Q: What does PBEsol+DMFT at 600 K with a U on the anions give for Al$_2$O$_5$V (Cmcm, No. 63) (double counting: following, kelvin: 600, wavelength: 633)?
A: The energy gap of the paramagnetic phase in the DMFT optical-response calculation is 0.5 eV, the DMFT reflectance at 633 nm is 9 %, the absorption coefficient at a wavelength of 633 nm from dynamical mean-field theory is 0.7 per μm, the DMFT absorption onset (α = 5 μm⁻¹) in the insulating state is 3.8 eV and the solar-weighted absorptance of the 200-nm-thick insulator film from dynamical mean-field theory is 14 %.